Simulation summary

DFT-r2SCAN predicts that an In atom (with a share of the trapped electrons; neighbours O at 2.11, 2.12, 2.22 and 2.41 Å; nearest metal In at 2.88 Å; 4.34 Å from the defect) at interstitial H (charge -1; as a hydroxyl; nearest metals Ga at 2.5 Å, Zn at 2.5 Å, In at 2.6 Å, In at 2.6 Å and Zn at 3.3 Å) in amorphous InGaZnO4 generated with a cooling rate of 3 K/ps (remark: not checked against measurements; a learned potential made the glass; it may ionize in a larger cell; metals trap two of the electrons, and in HSE06 such forms are almost never as stable as charge +1; without the cell's charged background, about 0.2 eV higher per unit of positive charge; with the core hole its sign may differ) has an initial-state In 1s binding-energy shift (relative to its element's mean in the defect-free film) of -0.22 eV and an initial-state In 1s binding-energy shift (relative to the same atom without the defect) of -0.13 eV.